Simulation summary

Crystal  Symmetry  System  Theory  Result
Hg2Sb2Te5  P-3m1  biaxially strained by +2% in the (0001) plane, cell otherwise fixed  PBE+D3(BJ)  average nearest-neighbour interatomic distance 3.057 Å; smallest first-neighbour distance of mercury 3.057 Å; distance from Hg to its farthest first-shell neighbor 3.087 Å
GeSc2Se2Te2  I-4m2  +1.6% biaxial strain in the (001) plane, other dimensions held  DFT-PBEsol  E_strained − E_unstrained 5.871 meV/atom; average in-plane stress (tensile positive) 2.422 GPa
hexagonal Mg2Ni  P6222  -  DFT-r2SCAN  mean density of states in a window of roughly ±0.4 eV centred on EF 0.470 states/eV per atom
SnSi4C5  R3m  -  LAK  hole eff. mass (directional harmonic avg.) 0.630 m0